compound, space group, functional, result
SrTaRuAs2, I-4m2, r²SCAN, average Bader charge of Sr 1.45 e; average Bader charge of Ta 1.35 e; average Bader charge of Ru -0.52 e; average Bader charge of As -1.14 e
K4MgCl6, R-3c, r²SCAN+rVV10, average Bader charge of K 0.86 e; average Bader charge of Mg 1.74 e; average Bader charge of Cl -0.86 e
Ni2Pd2SnSi, P4mm, r²SCAN, average Bader charge of Ni -0.26 e; average Bader charge of Pd -0.36 e; average Bader charge of Sn 0.51 e; average Bader charge of Si 0.73 e
Y2FeNi3P4, P-4m2, r²SCAN, average Bader charge of Y 1.76 e; average Bader charge of Fe 0.26 e; average Bader charge of Ni -0.16 e; average Bader charge of P -0.82 e
TlCuZn2Br6, C2/c, r²SCAN+rVV10, average Bader charge of Tl 0.73 e; average Bader charge of Cu 0.55 e; average Bader charge of Zn 1.02 e; average Bader charge of Br -0.55 e
Au1 Pt1 Sc2, "Pmc21, no. 26", r²SCAN, average Bader charge of Sc 1.65 e; average Bader charge of Pt -1.79 e; average Bader charge of Au -1.51 e
Cu1 Sc1 Si1, "Pnma, no. 62", r²SCAN, average Bader charge of Sc 1.56 e; average Bader charge of Cu -0.49 e; average Bader charge of Si -1.07 e
Ni1 Pd2 Pt2 Ti1, "Pmc21, no. 26", r²SCAN, average Bader charge of Ti 1.64 e; average Bader charge of Ni 0.03 e; average Bader charge of Pd -0.16 e; average Bader charge of Pt -0.67 e
B6 Ta2 Yb1, "P6/mmm, no. 191", r²SCAN, average Bader charge of Yb 1.27 e; average Bader charge of Ta 1.59 e; average Bader charge of B -0.74 e
Cd1 Hf1 O8 P2, "C2/m, no. 12", r²SCAN, average Bader charge of Cd 1.45 e; average Bader charge of Hf 2.83 e; average Bader charge of P 3.89 e; average Bader charge of O -1.51 e
In1 Rh3 Sc2, "P-3m1, no. 164", r²SCAN, average Bader charge of Sc 1.59 e; average Bader charge of Rh -1.20 e; average Bader charge of In 0.40 e
Sb3 Te4 Y8, "C2/m, no. 12", r²SCAN+rVV10, average Bader charge of Y 1.54 e; average Bader charge of Sb -1.97 e; average Bader charge of Te -1.60 e
Bi4 Pt1, "I41/a, no. 88", r²SCAN+rVV10, average Bader charge of Pt -0.96 e; average Bader charge of Bi 0.24 e
Cs2 O12 Pu3 Tl1, "C2/m, no. 12", r²SCAN+U, average Bader charge of Cs 0.92 e; average Bader charge of Tl 1.61 e; average Bader charge of Pu 2.75 e; average Bader charge of O -0.97 e
La5 Ru1 Sn3, "P63/mcm, no. 193", r²SCAN, average Bader charge of La 1.31 e; average Bader charge of Ru -1.54 e; average Bader charge of Sn -1.67 e
Au2 Sc3 Zn1, "P4/mmm, no. 123", r²SCAN, average Bader charge of Sc 1.59 e; average Bader charge of Au -1.73 e; average Bader charge of Zn -1.31 e
Au3 Ca6 Zn1, "P21/m, no. 11", r²SCAN, average Bader charge of Ca 1.29 e; average Bader charge of Au -2.06 e; average Bader charge of Zn -1.57 e
TaPd6Cu5, Cmmm, r²SCAN, average Bader charge of Ta 1.64 e; average Bader charge of Pd -0.41 e; average Bader charge of Cu 0.17 e
Cu1 La3 Pd2, "P21/m, no. 11", r²SCAN, average Bader charge of La 1.29 e; average Bader charge of Pd -1.44 e; average Bader charge of Cu -0.98 e
Au4 La1 Mg1 Sc2, "R-3m, no. 166", r²SCAN, average Bader charge of La 1.60 e; average Bader charge of Sc 1.63 e; average Bader charge of Mg 1.59 e; average Bader charge of Au -1.61 e
CaCu2Sn, P63/mmc, r²SCAN, average Bader charge of Ca 1.42 e; average Bader charge of Cu -0.49 e; average Bader charge of Sn -0.43 e
Ni2 Sb2 Sc1, "P4/nmm, no. 129", r²SCAN, average Bader charge of Sc 1.59 e; average Bader charge of Ni -0.49 e; average Bader charge of Sb -0.31 e
K1 Rb1 Ru2 S4, "C2, no. 5", r²SCAN+rVV10, average Bader charge of Rb 0.81 e; average Bader charge of K 0.84 e; average Bader charge of Ru 0.54 e; average Bader charge of S -0.68 e
P4 Pd1 Si4, "P1, no. 1", r²SCAN, average Bader charge of Pd -0.50 e; average Bader charge of Si 1.64 e; average Bader charge of P -1.51 e
Ag1 Rb2 S4 Sb1, "P21/c, no. 14", r²SCAN+rVV10, average Bader charge of Rb 0.83 e; average Bader charge of Ag 0.39 e; average Bader charge of Sb 1.64 e; average Bader charge of S -0.92 e
Ir1 Mn3, "P21/m, no. 11", r²SCAN, average Bader charge of Mn 0.53 e; average Bader charge of Ir -1.59 e
Ca4AgCd3, R-3m, r²SCAN, average Bader charge of Ca 1.32 e; average Bader charge of Ag -1.41 e; average Bader charge of Cd -1.29 e
C16H20MnN6O8, P-1, r²SCAN+rVV10, average Bader charge of Mn 1.55 e; average Bader charge of C 0.48 e; average Bader charge of O -1.27 e; average Bader charge of N -1.01 e; average Bader charge of H 0.35 e
Au2 Co1 Sn6, "P21/c, no. 14", r²SCAN, average Bader charge of Co -0.32 e; average Bader charge of Au -0.86 e; average Bader charge of Sn 0.34 e
Co1 La3 Sb1, "Pm-3m, no. 221", r²SCAN+rVV10, average Bader charge of La 1.05 e; average Bader charge of Co -1.29 e; average Bader charge of Sb -1.86 e
Co3 F6 O6 Sb4, "R3, no. 146", r²SCAN+U, average Bader charge of Co 1.51 e; average Bader charge of Sb 2.06 e; average Bader charge of O -1.31 e; average Bader charge of F -0.82 e
Fe2 N1 Zr4, "Fd-3m, no. 227", r²SCAN, average Bader charge of Zr 1.17 e; average Bader charge of Fe -1.37 e; average Bader charge of N -1.92 e